{"formula": "rhombohedral CdAlGe3Si3AsS", "sg": "R3m", "xc": "r2SCAN", "V/N [Å3/atom]": 22.3}
{"formula": "MgSiTeO6", "sg": "P42nm", "xc": "HSE06", "E_form [eV/atom]": -1.95}
{"formula": "Cu2AuTaTe4", "sg": "P-42m", "xc": "DD-r2SCANH with spin-orbit coupling", "offset of the lowest direct gap above the band gap computed with DD-r²SCANH [eV]": 0.63}
{"formula": "monoclinic PtSiS3(201) surface", "sg": "C2/m", "xc": "r2SCAN+rVV10", "surface energy σ [J/m²]": 0.19}